Calculated properties

Hf4Re3Al intermetallic in Pmmm, orthorhombic, (001)-oriented surface
functional: RPBE
H adsorption energy (RPBE): -0.951 eV

Th3Ni3Sn4 intermetallic in I-43d, cubic, (110)-oriented surface
functional: RPBE
H adsorption energy (RPBE): -0.56 eV

Sc3SbTe3 in P21/m, (001) surface
functional: RPBE
H adsorption energy (RPBE): 0.72 eV
OH adsorption energy (RPBE): -0.16 eV
ΔE(*H) − ΔE(*OH) (GGA-RPBE): 0.87 eV

VCu2 intermetallic in I4/mmm, tetragonal, (001)-oriented surface
functional: RPBE
H adsorption energy (RPBE): -0.03 eV
S adsorption energy (RPBE): -1.67 eV
difference in energy of adsorption (H minus S) at the GGA-RPBE level: 1.64 eV

Hf4CoGa intermetallic in P4/mcc, tetragonal
functional: RPBE
H adsorption energy (RPBE): -0.85 eV

Ni3InGa2 intermetallic in P6/mmm, hexagonal, (0001)-oriented surface
functional: RPBE
H adsorption energy (RPBE): -0.54 eV
S adsorption energy (RPBE): -1.32 eV
difference in energy of adsorption (H minus S) at the GGA-RPBE level: 0.78 eV

Hf4BN2 in C2/m, monoclinic, (31-1)-oriented surface, slab: large
functional: RPBE
H adsorption energy (RPBE): -0.65 eV

AgGaTeSe in I2_12_12_1, orthorhombic, (012)-oriented surface
functional: RPBE
remark: relaxed again to a volume 10% larger than its try's
H adsorption energy (RPBE): 0.33 eV